{"formula": "P3121 BaZnO2(01-12) on F-43m InP(110)", "xc": "r2SCAN+rVV10 with HSE06 band edges", "valence band offset (BaZnO₂ relative to InP) [eV]": -1.21, "conduction band offset (BaZnO₂ relative to InP) [eV]": 1.38}
{"formula": "film of Pnma Co₂Si(001) on Fm3̄m ZrC(100)", "xc": "r2SCAN+rVV10", "interfacial work of separation [J/m2]": 2.56, "smallest cross-interface atomic separation [Å]": 1.83, "work function of Co₂Si minus that of ZrC [eV]": 0.588}
{"formula": "CuAu(101)–SrMoO₄(001) interface", "xc": "r2SCAN+rVV10 with HSE06 band edges", "n-type Schottky barrier [eV]": 1.42}
{"formula": "film of Fm3̄m Ag(110) on R3̄m CuFeO₂(011̄2)", "xc": "r2SCAN+rVV10", "smallest cross-interface atomic separation [Å]": 2.28, "interface dipole Δ [eV]": -0.598}
{"formula": "R-3m RbNdO2(10-14) on P42/mnm TiO2(110)", "xc": "r2SCAN+rVV10 with HSE06 band edges", "remark": "4f levels left out", "valence band offset (RbNdO₂ relative to TiO₂) [eV]": 0.265, "conduction band offset (RbNdO₂ relative to TiO₂) [eV]": 1.68}
{"formula": "film of R32 Ni₃Se₂(101̄1) on Pna2₁ CdP₂(100)", "xc": "r2SCAN+rVV10", "smallest cross-interface atomic separation [Å]": 2.21, "interface dipole Δ [eV]": 0.426}
{"formula": "film of F4̄3m AlP(110) on Pnnm RuAs₂(010)", "xc": "r2SCAN+rVV10", "interfacial work of separation [J/m2]": 1.75, "smallest cross-interface atomic separation [Å]": 2.48, "interface dipole Δ [eV]": 0.211}
{"formula": "KTa₀.₅Nb₀.₅O₃–Y₀.₅Bi₀.₅ScO₃ heterointerface, coherently strained to (001)-oriented KTa₀.₅Nb₀.₅O₃", "xc": "a dielectric-dependent hybrid with spin–orbit coupling", "remark": "this method failed a lab check: barrier for electrons", "conduction band offset (Y₀.₅Bi₀.₅ScO₃ relative to KTa₀.₅Nb₀.₅O₃) [eV]": 1.72}